First-principles data

With DFT (r2SCAN), we obtain for Pd4PtNiMg6 (#139) (under uniaxial strain of +1.6% in the [001] direction) a density of electronic states g(E) within roughly 0.4 eV on either side of the Fermi level of 0.284 states/eV per atom, an E(ε) − E(0) of 0.777 meV/atom and a uniaxial stress (+ tensile, − compressive) of 1.071 GPa.